At the r2SCAN meta-GGA level, ScTa₃Zr₂ [P6̄2m] shows a formation energy of 0.25 eV per atom.
At the DFT (PBEsol) level, HfSiC₂ [Pmn2₁] shows a volume of 11.2 Å³ per atom.
According to r2SCAN meta-GGA, Nb₃Co₄Cu [I4/mmm] has a density of states within about 0.2 eV of the Fermi level of 0.756 states/eV per atom.
According to DFT (PBEsol), CsAuSe2O8 [P-1] has a bulk modulus of 10 GPa.